NiCuAl4 (space group P3m1) (-3% biaxial strain in the (10-10) plane) was studied in EAM (force field), where its average volume per atom equals 14.5 Å³/atom.